According to r2SCAN+rVV10, the reaction O-H* + Ru(EtCp)2 → O-Ru(EtCp)* + EtCpH (Ru(EtCp)2 = bis(ethylcyclopentadienyl)ruthenium) at a full inhibitor layer of acetic acid (bound by AcOH + OH* → C2H3O2* + H2O; 3.4 per nm²) on amorphous SiO2 with 4.1 OH per nm² (1.45 nm² cell) (remark: one patch of a glass that a learned potential made; the slab has a lower form) has a dTS(H–C), reacting atoms of 1.38 Å, a dTS(Ru–O), reacting atoms of 4.00 Å, a dTS(O–H), reacting atoms of 1.28 Å, a shortest of the 5 reacting Ru–C distances at the transition state of 2.12 Å and a transition-state Ru···C separation, maximum of 5 reacting pairs of 2.94 Å.